{"compound": "C16H19N2Sb", "space_group": "No. 2", "method": "r2SCAN+rVV10", "theoretical energy band gap [eV]": 2.3}
{"compound": "Cs3HoSc2Te6", "space_group": "No. 12", "method": "r2SCAN+rVV10", "formation energy [eV atom⁻¹]": -1.5}
{"compound": "struvite (NH4MgPO4·6H2O)", "method": "r2SCAN+rVV10", "⟨V_Bader⟩(N) [Å^3]": 17.2, "⟨V_Bader⟩(H) [Å^3]": 1.8, "⟨V_Bader⟩(Mg) [Å^3]": 4.6, "⟨V_Bader⟩(P) [Å^3]": 2.8, "⟨V_Bader⟩(O) [Å^3]": 17.4}
{"compound": "La2MgIr4Sb3", "space_group": "P-4m2", "method": "r2SCAN", "La 5d orbital occupancy per atom": 2.2, "centre of gravity of the occupied La 5d states with respect to the Fermi energy [eV]": -2.79, "La 4f orbital occupancy per atom": 0.2, "centre of gravity of the occupied La 4f states with respect to the Fermi energy [eV]": -1.92, "Ir 5d orbital occupancy per atom": 8.3, "centre of gravity of the occupied Ir 5d states with respect to the Fermi energy [eV]": -2.89}